formula; space group; method; remark; ΔEf [eV atom⁻¹]
Sn2PbBa3O9; P-3m1; mBEEF; doubtful: it includes the strain energy of another functional's geometry; -2.27
Sr2PdZn; R3m; OFR2; -; -0.45